When the point defect Sb_Se (site 1 of 6) in ordered W0.75Mo0.25Se1.5Te0.5 (space group P3m1, no. 156) (site fraction 1/18) is calculated with r2SCAN+rVV10 (remark: doubtful), the cell spin magnetic moment is 0.435 μ_B and the largest local spin magnetic moment μ_spin is 0.057 μ_B.
We ran LDA+U on the point defect Mo_Ta in γ-Ba4Ta2O9 (space group P63/m, no. 176) (site fraction 1/4) and found that its cell spin magnetic moment is 0.998 μ_B and its largest local spin magnetic moment μ_spin is 0.777 μ_B.